Calculated properties

With HSE06, we obtain for a (10-10) slab of NbMo6 intermetallic [R-3] (10.2 Å thin film) a computed energy gap of 0.00 eV.
Calculations on a (11-20) slab of Ti4CuGaN2 (titanium copper gallium nitride) [P-6m2] (4.4 Å thin film) with r2SCAN yield a computed energy gap of 0.00 eV.
Calculations on Ta3VCr2Co2 intermetallic [I4mm] with HSEsol yield a computed energy gap of 0.00 eV.
Calculations on a (100) film of Mg6AuGa (about 7 Å thick ({110} on the underlying tetragonal axes), with Li for the outermost Mg) with r2SCAN yield a computed energy gap of 0.00 eV.
Calculations on Na2Pb2S3 [C2/m] with LDA yield a computed energy gap of 0.87 eV.
Calculations on the (010) surface of RaMg2S3 [Immm] (5.2 Å film) with HSE06 yield a computed energy gap of 3.81 eV.
With r2SCAN, we obtain for Rh4Ni3Ag intermetallic [P-4m2] a computed energy gap of 0.00 eV.
With PBEsol, we obtain for a (11-20) film of RbMgCrBr6 (about 10 Å thick) a computed energy gap of 0.78 eV.
Calculations on a (11-20) slab of N1 S1 Sc2 [P63/mmc] (5.0 Å thin film) with PBEsol yield a computed energy gap of 0.00 eV.
Calculations on Mg4 Se1 Te3 [R3m] with HSE06 yield a computed energy gap of 2.80 eV.
With HISS, we obtain for a (010) slab of Ba2CaTaO6 (barium calcium tantalum oxide) [C2/m] (11.9 Å thin film) a computed energy gap of 0.00 eV.
Calculations on the (100) surface of TiW2Mn [P4/nmm] (8.6 Å film) with PBEsol yield a computed energy gap of 0.00 eV.
With r2SCAN, we obtain for the (100) surface of TaNb3Mo [P-1] (10.3 Å film) a computed energy gap of 0.00 eV.
Calculations on YNpSb2 [P4/mmm] with HISS yield a computed energy gap of 0.00 eV.
Calculations on a (100) slab of Li2Ta3N5 (lithium tantalum nitride) [C2/m] (9.7 Å thin film) with HSE06 yield a computed energy gap of 0.00 eV.
With HSE06, we obtain for Pd3Rh4PtAg4 intermetallic [Cm] a computed energy gap of 0.00 eV.
Calculations on a (101) slab of Nb5WMo4 intermetallic [P4/mmm] (12.5 Å thin film) with HSE06 yield a computed energy gap of 0.00 eV.
Calculations on a (111) slab of dinickel boride [Fm-3m] (8.3 Å thin film) with r2SCAN yield a computed energy gap of 0.00 eV. Measurements on bulk Ni2B (I4/mcm) find a band gap of 0 eV (metallic, no gap).
Calculations on CsCuTiSe3 [P21/m] with HSE06 yield a computed energy gap of 0.84 eV.
Calculations on the (100) surface of La2Ni2Zn [Immm] (6.5 Å film) with HSE12s+SOC yield a computed energy gap of 0.00 eV.
With HSE03, we obtain for triplatinum tetroxide [Pm-3n] a computed energy gap of 0.00 eV.
With LDA, we obtain for TiV2Ge2 (titanium vanadium germanide) [P4/mbm] a computed energy gap of 0.00 eV.
With r2SCAN, we obtain for a (010) slab of La3Au2As4 (lanthanum gold arsenide) [C2/m] (8.4 Å thin film) a computed energy gap of 0.00 eV.
With HSE06, we obtain for a (11-20) slab of PdAuIn intermetallic [R-3m] (8.8 Å thin film) a computed energy gap of 0.00 eV.